Task: estimate the HSE12 result for Hf2ZrSe4Te2 (#156) (remark: doubtful).
Answer: calculated smallest direct gap 1.105 eV

In the lab, Ca2SnO4 (Pbam) at ambient pressure shows a band gap of 5.05 eV.
Task: estimate the RS-DDH result for calcium orthostannate (Ca2SnO4) (#55) (pressurized to 12 GPa).
Answer: calculated smallest direct gap 5.907 eV

Q: What does MS1 give for RbZnP (P-6m2) (on the lattice of KZnP)?
A: The calculated smallest direct gap is 1.589 eV.

Q: What does GW (G0W0@HSE06) give for Cs2SnHgBr6 (R-3) (+3.6% biaxial strain in the (0001) plane, other dimensions held)?
A: The calculated smallest direct gap is 2.353 eV.

In the lab, unstrained SiC (3C, F-43m) shows a smallest direct gap of 6.0 eV (298 K).
Q: What does HSE06 give for 15R-silicon carbide ((11-20)-plane biaxial strain: +0.8%)?
A: The calculated smallest direct gap is 4.226 eV, the E_strained − E_unstrained is 2.369 meV atom⁻¹ and the ⟨σ∥⟩ (tension positive) is 4.566 GPa.

Task: estimate the HSE06 result for GaAl2PAs2 (#156) (pressurized to 1 GPa).
Answer: calculated smallest direct gap 2.405 eV

Task: estimate the evGW0@r2SCAN result for Li2ScTlS2Se2 (P1) (-0.75% uniaxial strain along [010]).
Answer: calculated smallest direct gap 3.527 eV

Task: estimate the HSE06 result for K2AgI2Br (Immm).
Answer: calculated smallest direct gap 3.492 eV

Q: What does HSE06 give for B2NP (#115) (pressurized to 4 GPa)?
A: The calculated smallest direct gap is 1.401 eV.

Experimentally, CdS (hexagonal, P63mc) has a band gap of 2.53 eV.
Q: What does evGW@r2SCAN give for rock-salt CdS (Fm-3m)?
A: The calculated smallest direct gap is 2.939 eV.

Task: estimate the DD-r2SCANH result for Na2Mg2AsSb (P4mm).
Answer: calculated smallest direct gap 1.750 eV

Q: What does GW (G0W0@HSE06) give for C2HgN2S2 (P21/c) (on the lattice of C2HgN2Se2)?
A: The calculated smallest direct gap is 5.378 eV.